Calculated properties

r2SCAN-D4/SMD//B3LYP-D4 run on attack of aqueous H3PO4 that severs the Zn–O bond of Zn(OH)(H2O)2–OSn(OH)3 (a molecular model of indium, gallium, zinc or tin oxides such as IGZO or ITO), 3 additional explicit H₂O, etchant at 1 mol L⁻¹, path starting with binding of the new group at the metal center (remark: this method missed its lab check; a structure keeps a stray imaginary mode; includes the metal's uptake of water; the metal may hold too few waters; forms with a further bridge, which can be much lower, were left out) finished: G_rel of the 1st TS (forming Zn–O bond, 25 °C, zero at separated reactants) = -136.0 kJ/mol